| crystal | symmetry | method | signed inversion gap at the r2SCAN level (positive if normal, negative if inverted) [eV] |
|---|---|---|---|
| Ba1 Mg1 Pb1 | P4/nmm | r2SCAN with spin-orbit coupling | -0.12 |
| Cu1 O1 Sb1 Th1 | P4/nmm | r2SCAN with spin-orbit coupling | -0.29 |